## Sc4Hf3Os5 (No. 123)
DFT-r2SCAN results
total magnetic moment per atom: 0.1 μB per atom

## Rb2KAgF6 (I4/m)
DFT-r2SCAN results
total magnetic moment per atom: 0.0 μB per atom